[rVV10] PbMnBr4 (space group P2/m): average volume per atom = 31.0 Å^3/atom
[DFT-PBEsol] titanium tin bismuth nitride (Ti4SnBiN2) (space group P-6m2, #187): average volume per atom = 14.6 Å^3/atom
[DFT-PBEsol] intermetallic Mg5YAg6 (space group P2/m, #10): average volume per atom = 18.8 Å^3/atom
[EAM (force field)] intermetallic TaWCo4 (space group P6_3mc, #186): average volume per atom = 12.9 Å^3/atom
[PET-OMat-S (machine-learned potential)] intermetallic Nb2AlMo (space group Fm-3m, #225): average volume per atom = 17.0 Å^3/atom
[PET-MAD-S 1.6 (machine-learned potential)] barium magnesium hydride (Ba2MgH6) (space group Fm-3m, #225): average volume per atom = 14.7 Å^3/atom
[DFT-PBEsol] Sc4BiTe2S (space group Pmmm): average volume per atom = 23.1 Å^3/atom
[DFT-PBEsol] MnSiGe (space group Fmm2, #42): average volume per atom = 12.4 Å^3/atom
[DFT-r2SCAN] FeIrGa (space group P-62m): average volume per atom = 14.0 Å^3/atom
[DFT-r2SCAN] intermetallic Ru4Pt3 (space group I4/mmm, #139): average volume per atom = 14.3 Å^3/atom
[DFT-r2SCAN] cobalt hafnium germanide (Co2HfGe2) (space group Fmmm, #69): average volume per atom = 14.2 Å^3/atom
[PET-OMat-S (machine-learned potential)] intermetallic FeCo2NiPd (space group P-1, #2): average volume per atom = 12.0 Å^3/atom